Simulation summary

compound	space group	functional	remark	alloy formation enthalpy from the P4/mmm parent compounds La$_2$NiZnC and La$_2$NiZnB [meV/atom]
La4Ni2Zn2BC	I4/mmm	GGA-PBEsol	doubtful: the cell and its end members may not have kept one structure	-9.458